Task: estimate the r²SCAN result for a neutral vacant Sn site in full-Heusler SnPd2Sc.
Answer: change of the net moment by a vacancy 0.00 μB

Task: estimate the r2SCAN+rVV10 result for a neutral vacant Se site in HfCuTlSe3 (Pnma, #62).
Answer: change of the net moment by a vacancy 0.00 μB

Task: estimate the r2SCAN+rVV10 result for a neutral Bi vacancy in BiSb3F20 (C2).
Answer: change of the net moment by a vacancy 1 μB

Task: estimate the r²SCAN result for a neutral vacant Cu site in Cu3PtLa2 (Fmmm, #69).
Answer: change of the net moment by a vacancy 0.00 μB

Q: What does r2SCAN+rVV10 give for a neutral Te vacancy in InGe2Te3 (Immm)?
A: The change of the net moment by a vacancy is 0.00 μB.

Task: estimate the r²SCAN result for a neutral vacant Zn site in ZnSiAsP (Cc, #9) (remark: unsure).
Answer: change of the net moment by a vacancy 0.00 μB

Q: What does r²SCAN give for a neutral vacant C site in TiHfC2 (R-3m, #166)?
A: The change of the net moment by a vacancy is 0.00 μB.

Task: estimate the r2SCAN+rVV10 result for a neutral Ag vacancy in AgSb4Se7 (P-3m1).
Answer: change of the net moment by a vacancy 0.00 μB

Q: What does r²SCAN give for a neutral vacant Tm site in Cd2RuTm2 (I4/mmm, #139) (remark: 4f moments left out)?
A: The change of the net moment by a vacancy is 0.00 μB.

Q: What does r²SCAN give for a neutral vacant O site in PdNiO2 (R-3m, #166)?
A: The change of the net moment by a vacancy is 0.06 μB.

Task: estimate the r2SCAN+rVV10 result for a neutral vacant Hg site in Hg2TeS (R3m, #160).
Answer: change of the net moment by a vacancy 0.00 μB

Task: estimate the r²SCAN result for a neutral vacant N site in TaNaN2 (P2/c, #13).
Answer: change of the net moment by a vacancy 0.00 μB

Task: estimate the r²SCAN result for a neutral vacant Ga site in strontium selenogallate (Cccm, #66).
Answer: change of the net moment by a vacancy 1 μB

Q: What does r²SCAN give for a neutral O vacancy in Ca3Mo2O7 (Cmc21)?
A: The change of the net moment by a vacancy is 0.00 μB.

Q: What does r2SCAN+U give for a neutral vacant Mg site in MnMgO3 (R-3, #148)?
A: The change of the net moment by a vacancy is -2 μB.

Q: What does r2SCAN+rVV10 give for a neutral vacant Cd site in CdMg3Se4 (I-42m, #121)?
A: The change of the net moment by a vacancy is 2 μB.

Task: estimate the r2SCAN+rVV10 result for a neutral vacant Hg site in HgCuTe2 (I-42d, #122).
Answer: change of the net moment by a vacancy 0.00 μB

Q: What does r²SCAN give for a neutral Bi vacancy in SrBi2Te4 (Pnma)?
A: The change of the net moment by a vacancy is 0.00 μB.

Q: What does r²SCAN give for a neutral N vacancy in ZnZr4N3 (P63/mmc)?
A: The change of the net moment by a vacancy is 0.00 μB.

Task: estimate the r²SCAN result for a neutral N vacancy in LiMn2N3 (Cmc21).
Answer: change of the net moment by a vacancy 0.81 μB

Q: What does r²SCAN give for a neutral vacant O site in Ti4PbCa3O12 (Pm, #6)?
A: The change of the net moment by a vacancy is 0.00 μB.

Q: What does r²SCAN give for a neutral vacant O site in Sn4Sr3BaO12 (Pm, #6)?
A: The change of the net moment by a vacancy is 0.00 μB.

Task: estimate the r²SCAN result for a neutral La vacancy in La2IrCu3 (Fmmm).
Answer: change of the net moment by a vacancy 0.00 μB

Task: estimate the HSE result for a neutral vacant S site in PtSiS (Pca2_1, #29).
Answer: change of the net moment by a vacancy 0.00 μB